First-principles data

KLiAu2S2 (Amm2), (010) surface, 5.9 Å film; DFT (PBE) (remark: doubtful: the cells may differ in a second way, such as a distortion that only some of them made, so their differences needn't come from the stated change); electron affinity (EA) 2.69 eV
O3-NaCoO₂(112̄0), 5.8 Å slab; DFT (r2SCAN); electron affinity (EA) 3.05 eV
AlN, 2D form; DFT (PBEsol); electron affinity (EA) 2.44 eV
ordered Sn₀.₅Ge₀.₅(100) (Pmma), hydrogen-terminated film, 8.6 Å thick; DFT (PBEsol); electron affinity (EA) 3.81 eV
InGaAlP₃(010) (Imm2), 6.0 Å slab; DFT (PBE); electron affinity (EA) 4.84 eV
K₂Se₃(110) (Cmc2₁), 17.9 Å slab; DFT (PBE); electron affinity (EA) 3.35 eV
SnF2 (P41212), (001) surface, 10.7 Å film; PBE0@PBE; electron affinity (EA) 1.72 eV
MoSeTe (P6₃mc), 2D form, 3-layer; optB86b-vdW (remark: doubtful); electron affinity (EA) 5.42 eV
AgTaO₃(112̄0) (R3̄c), 10.9 Å slab; DFT (r2SCAN); electron affinity (EA) 3.52 eV
α-quartz SiO2 (P3221), (0001) surface, 5.4 Å film; DFT (LDA); electron affinity (EA) 5.08 eV [experiment: SiO2 (amorphous): electron affinity 0.9 eV (298 K)]
In2SeS (Cm), sheet, 1 layer; r2SCAN+D3(BJ) (remark: doubtful); electron affinity (EA) 3.63 eV
Al₂CS(112̄0) (R3m), 8.7 Å slab; DFT (r2SCAN); electron affinity (EA) 3.76 eV
ordered W₀.₅Mo₀.₅Se₂ (C2/m), 2D form, 2-layer; DFT (PBEsol); electron affinity (EA) 3.93 eV
tetragonal LaNbO₄(001), 11.7 Å slab; DFT (PBE); electron affinity (EA) 2.99 eV
TiSnSe₄ (P2₁/m), 2D form, 2-layer; DFT (LDA); electron affinity (EA) 5.66 eV
roquesite (CuInS₂), (110)-oriented surface, 7.9 Å slab; DFT (PBE); electron affinity (EA) 4.44 eV [experiment: CuInS2 (chalcopyrite, I-42d): electron affinity 4.04 eV]
ordered Ge₀.₅Si₀.₅O₂(001) (P2₁/c), 4.7 Å slab; DFT (PBE); electron affinity (EA) 3.98 eV
In₃Al₂GaP₃As₃(010) (Cm), 12.3 Å slab; DFT (LDA); electron affinity (EA) 4.22 eV
OsSe₂(010) (Pnnm), 11.9 Å slab; PW91; electron affinity (EA) 4.89 eV
3C-SiC (F-43m), (110) surface, 9.3 Å film, hydrogen-capped; hybrid DFT (HSE06); electron affinity (EA) 2.74 eV
MgGeO₃(001) (C2/m), 18.7 Å slab; HSE06@PBE; electron affinity (EA) 3.39 eV
ordered Mg₀.₅Zn₀.₅O(112̄0) (P6̄m2), 7.0 Å slab; DFT (PBE); electron affinity (EA) 3.38 eV
Si₃Ge₂Sn(010) (Imm2), hydrogen-terminated film, 4.0 Å thick; PW91; electron affinity (EA) 3.29 eV
Ge₂NI (Pmn2₁), 2D form, 2-layer; rev-vdW-DF2; electron affinity (EA) 4.42 eV
GaAl4As5 (Imm2), (100) surface, 4.1 Å film; DFT (PBE) (remark: doubtful: the k-points may have missed a band edge, or a crossing of bands); electron affinity (EA) 3.65 eV
MgHfN₂(110) (I4̄2d), 8.6 Å slab; optB88-vdW; electron affinity (EA) 2.56 eV
In3GaTe2SeS, sheet; PBE+D3(BJ); electron affinity (EA) 4.40 eV
Ga₂Al₂GeO₈(001) (C2/m), 15.2 Å slab; DFT (r2SCAN); electron affinity (EA) 4.84 eV
WSeTe (P6₃mc), 2D form, 3-layer; DFT (r2SCAN) (remark: doubtful); electron affinity (EA) 5.28 eV
wurtzite CdS(112̄0), 12.6 Å slab; DFT (PBEsol); electron affinity (EA) 4.54 eV [experiment: CdS (P63mc): electron affinity 4.5 eV (n-type)]
HfTiO4 (Pmc21), (110) surface, 7.1 Å film; DFT (PBEsol); electron affinity (EA) 4.08 eV
Ti₂PtNiGe₂(112̄0) (R3m), 8.1 Å slab; BLYP; electron affinity (EA) 3.44 eV